Simulation summary

compound & symmetry & system & functional & mean outward NN displacement Δr around the defect [angstrom] & maximum host-atom displacement Δr_max [angstrom] \\
\hline
trigonal ordered Ga₀.₂₅Al₀.₇₅As₀.₂₅Sb₀.₇₅ & P3m1 & neutral antisite Sb on the As sublattice (Sb_As), supercell of 32 atoms & r2SCAN meta-GGA & 0.119 & 0.178 \\
hexagonal Mg1 S3 Zn2 & P6₃mc & neutral Zn vacancy (V_Zn) (site 2 of 2), supercell of 36 atoms & r2SCAN meta-GGA & 0.055 & 0.086 \\